Calculated properties

| formula | system | theory | remark | result |
|---|---|---|---|---|
| breaking of the Si-N bond by H2F3⁻(aq) in SiN_x modeled as the cluster Si(OH)3-NH2 | plus 3 explicit H2O, etchant conc. 1 M, proceeding associatively | ωB97M-V/SMD//B3LYP-D4 | this method missed its lab check; ωB97M-V's Si-N barriers are far below those from measured etch rates | Gibbs energy of activation at 25 °C taken as the largest increase from the reactants or any preceding minimum 20.4 kJ/mol; common logarithm of the transition-state theory (TST) rate per bond per second in 1 molar etchant at 25 °C 9.2 |
| Si–O bond cleavage in Si(OH)3-OSiH3 (a cluster model of SiO2) by NH2O⁻ in aqueous solution | plus 3 explicit H2O, etchant conc. 1 M, proceeding associatively | PBE0-D3(BJ)/SMD//B3LYP-D4 | this method missed its lab check | Gibbs energy of activation at 25 °C taken as the largest increase from the reactants or any preceding minimum 66.4 kJ/mol; common logarithm of the transition-state theory (TST) rate per bond per second in 1 molar etchant at 25 °C 1.2 |
| the aqueous oxidation of the Si-H bond of SiH2F-H by H2O2 | 3 further explicit waters, etchant at 1 mol/L, an alternative to the lowest path found, multistep oxidation | LC-ωPBE-D3(BJ)/SMD//B3LYP-D4 | this method missed its lab check; rough, as a constrained structure stands in for a saddle | Gibbs energy of activation at 25 °C taken as the largest increase from the reactants or any preceding minimum 121.8 kJ/mol |
| breaking of the Si-N bond by OH⁻(aq) in SiN_x modeled as the cluster Si(NH2)2F-NHSiH3 | plus 3 explicit H2O, etchant conc. 1 M, proceeding associatively | DLPNO-CCSD(T)/CBS//B3LYP-D4 plus ωB97M-V/SMD solvation | this method missed its lab check; ωB97M-V's Si-N barriers are far below those from measured etch rates | Gibbs energy of activation at 25 °C taken as the largest increase from the reactants or any preceding minimum 57.1 kJ/mol; common logarithm of the transition-state theory (TST) rate per bond per second in 1 molar etchant at 25 °C 2.8 |
| wet-etch step in which HF and H3O⁺ in water jointly break the Si-O bond of the SiO2 cluster model Si(OH)3-OSiH3 | associative alternative to the most favorable pathway found, 1 M etchant as a preformed complex, 3 added explicit waters | LC-ωPBE-D3(BJ)/SMD//B3LYP-D4 | this method missed its lab check | Gibbs energy of activation at 25 °C taken as the largest increase from the reactants or any preceding minimum 68.8 kJ/mol |
| aqueous cleavage of the Si-H bond of Si(SiH3)3-H (a cluster model of silicon) by HF with H3O⁺ | 3 extra explicit H2O, [preassociated etchant] = 1 M, direct route, no adduct | PBE0-D3(BJ)/SMD//B3LYP-D4 | this method missed its lab check | Gibbs energy of activation at 25 °C taken as the largest increase from the reactants or any preceding minimum 113.5 kJ/mol; log10 of the per-bond transition state theory rate in s⁻¹ at 25 °C with 1 M preformed etchant complex -7.1 |
| Si–Cl bond cleavage in SiH3-Cl by F⁻ in aqueous solution | plus 3 explicit H2O, etchant conc. 1 M, proceeding associatively | ωB97M-V/SMD//B3LYP-D4 | this method missed its lab check; rough, as its top isn't a saddle | Gibbs energy of activation at 25 °C taken as the largest increase from the reactants or any preceding minimum 30.0 kJ/mol; common logarithm of the transition-state theory (TST) rate per bond per second in 1 molar etchant at 25 °C 7.5 |
| cleavage of the Si–C bond in Si(OH)3-CH3, a molecular model of low-k organosilicate glass, by the OH⁻ ion in water | plus 3 explicit H2O, etchant conc. 1 M, proceeding associatively | ωB97M-V/C-PCM//B3LYP-D4 | this method missed its lab check | Gibbs energy of activation at 25 °C taken as the largest increase from the reactants or any preceding minimum 117.6 kJ/mol; common logarithm of the transition-state theory (TST) rate per bond per second in 1 molar etchant at 25 °C -7.8 |
| Ge–O bond cleavage in Ge(OH)F2-OGe(OH)3 (a cluster model of GeO2) by OH⁻ in aqueous solution | plus 3 explicit H2O, etchant conc. 1 M, proceeding associatively | ωB97M-V/SMD//B3LYP-D4 | this method missed its lab check | Gibbs energy of activation at 25 °C taken as the largest increase from the reactants or any preceding minimum 59.4 kJ/mol; common logarithm of the transition-state theory (TST) rate per bond per second in 1 molar etchant at 25 °C 2.4 |
| aqueous reaction In(OH)2(H2O)-OSi(OH)3 + HF (In–O cleavage, In silicate cluster model) | 3 added explicit waters, c(etchant) = 1 mol/L, via initial addition of the new group to the metal | ωB97M-V/C-PCM//B3LYP-D4 | this method missed its lab check; the metal has fewer neighbors than in many solids, so may react far more easily than its film; the metal may hold too few waters; ωB97M-V's barriers on metals are below measured ones; forms with a further bridge, which can be much lower, were left out | Gibbs energy of activation at 25 °C taken as the largest increase from the reactants or any preceding minimum 36.0 kJ/mol; common logarithm of the transition-state theory (TST) rate per bond per second in 1 molar etchant at 25 °C 6.5 |
| aqueous reaction of H3PO4 with Si(OH)3–NHSiF3 (a molecular model of silicon nitride) to cleave the Si–N linkage | extra explicit waters: 3, etchant: 1 M, mechanism: associative, path: alternative to the lowest found | ωB97M-V/C-PCM//B3LYP-D4 | this method missed its lab check; ωB97M-V's Si-N barriers are far below those from measured etch rates | Gibbs energy of activation at 25 °C taken as the largest increase from the reactants or any preceding minimum 73.7 kJ/mol |
| aqueous reaction of HCl with Si(OH)3–N(SiH3)2 (a molecular model of silicon nitride) to cleave the Si–N linkage | associative alternative to the most favorable pathway found, 1 M etchant as a preformed complex, 3 added explicit waters | PBE0-D3(BJ)/SMD//B3LYP-D4 | this method missed its lab check; ωB97M-V's Si-N barriers are far below those from measured etch rates | Gibbs energy of activation at 25 °C taken as the largest increase from the reactants or any preceding minimum 66.6 kJ/mol |
| aqueous Si-O scission with HF as the etching species (Si(OSiH3)2(OCH3)-OSiH3 cluster for SiO2) | plus 3 explicit H2O, etchant conc. 1 M, proceeding associatively | r2SCAN-D4/SMD//B3LYP-D4 | this method missed its lab check | Gibbs energy of activation at 25 °C taken as the largest increase from the reactants or any preceding minimum 58.8 kJ/mol; common logarithm of the transition-state theory (TST) rate per bond per second in 1 molar etchant at 25 °C 2.5 |
| W–O bond cleavage in WO2(OH)-OWO2OH (WO3 cluster model) by two HF molecules in aqueous solution | explicit solvation by 3 extra waters, 1 molar etchant in preassociated form, bond from metal to entering group formed first | PBE0-D3(BJ)/SMD//B3LYP-D4 | this method missed its lab check; rough, as its top isn't a saddle; the metal has fewer neighbors than in many solids, so may react far more easily than its film; the metal may hold too few waters; ωB97M-V's barriers on metals are below measured ones; forms with a further bridge, which can be much lower, were left out | Gibbs energy of activation at 25 °C taken as the largest increase from the reactants or any preceding minimum 50.8 kJ/mol; log10 of the per-bond transition state theory rate in s⁻¹ at 25 °C with 1 M preformed etchant complex 3.9 |
| the aqueous oxidation of the Si-Si bond of Si(SiH3)F2-SiH3 (a cluster model of silicon) by H2O2 with F⁻ | 3 further explicit waters, etchant at 1 mol/L, its parts already together, multistep oxidation | LC-ωPBE-D3(BJ)/SMD//B3LYP-D4 | this method missed its lab check | ΔG‡ at 25 °C (maximum rise in G from the reactants or any prior on- or off-path minimum) 66.2 kJ/mol; log10 of the per-bond transition state theory rate in s⁻¹ at 25 °C with 1 M preformed etchant complex 1.2 |
| the aqueous cleavage of the In-O bond of In(OH)2(H2O)-OSn(OH)3 (a cluster model of an oxide of In, Ga, Zn or Sn, such as IGZO or ITO) by HF with H3O⁺ | 3 further explicit waters, etchant at 1 mol/L, its parts already together, a path on which the metal first binds the new group | ωB97M-V/C-PCM//B3LYP-D4 | this method missed its lab check; the metal has fewer neighbors than in many solids, so may react far more easily than its film; the metal may hold too few waters; ωB97M-V's barriers on metals are below measured ones; forms with a further bridge, which can be much lower, were left out | Gibbs energy of activation at 25 °C taken as the largest increase from the reactants or any preceding minimum 71.1 kJ/mol; log10 of the per-bond transition state theory rate in s⁻¹ at 25 °C with 1 M preformed etchant complex 0.3 |
| the aqueous cleavage of the Si-C bond of Si(OH)3-CH(SiH3)2 (a cluster model of SiC or SiCO) by HF2⁻ | 3 further explicit waters, etchant at 1 mol/L, associative path | ωB97M-V/SMD//B3LYP-D4 | this method missed its lab check | Gibbs energy of activation at 25 °C taken as the largest increase from the reactants or any preceding minimum 118.0 kJ/mol; common logarithm of the transition-state theory (TST) rate per bond per second in 1 molar etchant at 25 °C -7.9; log k2 (Eyring, per bond, k2 in M⁻¹ s⁻¹, 25 °C, infinite dilution) -7.9 |
| Si–N bond cleavage by HF together with H3O⁺ in the silicon nitride cluster model Si(NH2)2(OH)-NHSiH3 in aqueous solution | 3 additional explicit water molecules, 1 M preassociated etchant, associative pathway | PBE0-D3(BJ)/SMD//B3LYP-D4 | this method missed its lab check; probably overstates the barrier, as another protonated group would leave first; ωB97M-V's Si-N barriers are far below those from measured etch rates | Gibbs energy of activation at 25 °C taken as the largest increase from the reactants or any preceding minimum 34.2 kJ/mol; log10 of the per-bond transition state theory rate in s⁻¹ at 25 °C with 1 M preformed etchant complex 6.8 |
| the aqueous cleavage of the Si-H bond of Si(GeH3)2(SiH3)-H (a cluster model of SiGe) by OH⁻ | 3 further explicit waters, etchant at 1 mol/L, an alternative to the lowest path found, associative path | ωB97M-V/C-PCM//B3LYP-D4 | this method missed its lab check | Gibbs energy of activation at 25 °C taken as the largest increase from the reactants or any preceding minimum 70.7 kJ/mol |
| Si–O bond cleavage in the tin silicate cluster model Si(OH)3–OSn(OH)3 by F⁻ in aqueous solution | extra explicit waters: 3, etchant: 1 M, mechanism: associative, path: alternative to the lowest found | ωB97M-V/C-PCM//B3LYP-D4 | this method missed its lab check; the metal has fewer neighbors than in many solids, so may react far more easily than its film; the metal may hold too few waters; forms with a further bridge, which can be much lower, were left out | Gibbs energy of activation at 25 °C taken as the largest increase from the reactants or any preceding minimum 72.2 kJ/mol |
| B–N bond cleavage in B(OH)2-NHSiH3 (a cluster model of SiBN) by HF2⁻ in aqueous solution | extra explicit waters: 3, etchant: 1 M, mechanism: associative, path: alternative to the lowest found | r2SCAN-D4/SMD//B3LYP-D4 | this method missed its lab check | Gibbs energy of activation at 25 °C taken as the largest increase from the reactants or any preceding minimum 74.8 kJ/mol |
| breaking of the Si-N bond by HF2⁻(aq) in SiN_x modeled as the cluster Si(NHSiH3)(NH2)2-NHSiH3 | extra explicit waters: 3, etchant: 1 M, mechanism: associative, path: alternative to the lowest found | ωB97M-V/C-PCM//B3LYP-D4 | this method missed its lab check; ωB97M-V's Si-N barriers are far below those from measured etch rates | Gibbs energy of activation at 25 °C taken as the largest increase from the reactants or any preceding minimum 73.6 kJ/mol |
| aqueous B-O scission with HF as the etching species (B(OH)2-OB(OH)2 cluster for B2O3) | extra explicit waters: 3, etchant: 1 M, mechanism: associative, path: alternative to the lowest found | ωB97M-V/C-PCM//B3LYP-D4 | this method missed its lab check | Gibbs energy of activation at 25 °C taken as the largest increase from the reactants or any preceding minimum 60.1 kJ/mol |
| aqueous reaction of water with Si(NHSiH3)3-NH2 (a model cluster for silicon nitride) that breaks the Si–N bond with the help of H2PO4⁻ | plus 3 explicit H2O, etchant conc. 1 M, proceeding associatively | LC-ωPBE-D3(BJ)/SMD//B3LYP-D4 | this method missed its lab check; ωB97M-V's Si-N barriers are far below those from measured etch rates | ΔG‡ at 25 °C (maximum rise in G from the reactants or any prior on- or off-path minimum) 58.3 kJ/mol; common logarithm of the transition-state theory (TST) rate per bond per second in 1 molar etchant at 25 °C 2.6 |
| Si–Si scission by aqueous NH4⁺/HF2⁻ in Si(SiH3)2(OH)-SiH3 (Si cluster model) | associative alternative to the most favorable pathway found, 1 M etchant as a preformed complex, 3 added explicit waters | LC-ωPBE-D3(BJ)/SMD//B3LYP-D4 | this method missed its lab check; rough, as a constrained structure stands in for a saddle | Gibbs energy of activation at 25 °C taken as the largest increase from the reactants or any preceding minimum 99.5 kJ/mol |
| the aqueous cleavage of the Ge-O bond of Ge(OH)3-OSiH3 (a cluster model of SiGe's oxide) by HCl | 3 further explicit waters, etchant at 1 mol/L, its parts already together, associative path | LC-ωPBE-D3(BJ)/SMD//B3LYP-D4 | this method missed its lab check | Gibbs energy of activation at 25 °C taken as the largest increase from the reactants or any preceding minimum 37.5 kJ/mol; log10 of the per-bond transition state theory rate in s⁻¹ at 25 °C with 1 M preformed etchant complex 6.2 |
| the aqueous cleavage of the Si-O bond of Si(CH3)(OH)2-OH (a cluster model of a low-k organosilicate) by HF | 3 further explicit waters, etchant at 1 mol/L, associative path | DLPNO-CCSD(T)/CBS//B3LYP-D4 plus ωB97M-V/SMD solvation | this method missed its lab check | Gibbs energy of activation at 25 °C taken as the largest increase from the reactants or any preceding minimum 81.1 kJ/mol; common logarithm of the transition-state theory (TST) rate per bond per second in 1 molar etchant at 25 °C -1.4 |
| the aqueous cleavage of the Si-Si bond of Si(OSiH3)(SiH3)(OH)-SiH3 (a cluster model of silicon with oxygen) by HF | 3 further explicit waters, etchant at 1 mol/L, associative path | r2SCAN-D4/SMD//B3LYP-D4 | this method missed its lab check | Gibbs energy of activation at 25 °C taken as the largest increase from the reactants or any preceding minimum 71.9 kJ/mol; common logarithm of the transition-state theory (TST) rate per bond per second in 1 molar etchant at 25 °C 0.2 |
| aqueous cleavage of the Ge-H bond of GeH(GeH3)2-H (a cluster model of germanium) by HO2⁻ (keeping its O-O bond) | 3 more waters included explicitly, 1 mol dm⁻³ etchant, proceeds directly with no adduct | r2SCAN-D4/SMD//B3LYP-D4 | this method missed its lab check; ωB97M-V's barriers for Ge and SiGe are far above those from measured etch rates | Gibbs energy of activation at 25 °C taken as the largest increase from the reactants or any preceding minimum 105.7 kJ/mol; common logarithm of the transition-state theory (TST) rate per bond per second in 1 molar etchant at 25 °C -5.7 |
| the aqueous cleavage of the Si-O bond of SiF3-OSi(OH)F2 (a cluster model of SiO2) by OH⁻ | 3 further explicit waters, etchant at 1 mol/L, associative path | PBE0-D3(BJ)/SMD//B3LYP-D4 | this method missed its lab check | Gibbs energy of activation at 25 °C taken as the largest increase from the reactants or any preceding minimum 63.1 kJ/mol; common logarithm of the transition-state theory (TST) rate per bond per second in 1 molar etchant at 25 °C 1.7 |
| the aqueous cleavage of the Si-Si bond of SiHF-Si on an edge of a ten-atom cage cut from silicon and capped with H, as on a (100) face (a cluster model of silicon) by HF2⁻ | 3 further explicit waters, etchant at 1 mol/L, an alternative to the lowest path found, associative path | ωB97M-V/C-PCM//B3LYP-D4 | this method missed its lab check; rough, as a constrained structure stands in for a saddle | Gibbs energy of activation at 25 °C taken as the largest increase from the reactants or any preceding minimum 73.6 kJ/mol |
| the aqueous cleavage of the Ge-O bond of Ge(OH)3-OSi(OH)3 (a cluster model of SiGe's oxide) by water | 3 further explicit waters, in pure water, associative path | ωB97M-V/SMD//B3LYP-D4 | this method missed its lab check | Gibbs energy of activation at 25 °C taken as the largest increase from the reactants or any preceding minimum 50.1 kJ/mol; decadic logarithm of the Eyring–Polanyi rate per bond in s⁻¹ at 25 °C in neat water 4.0 |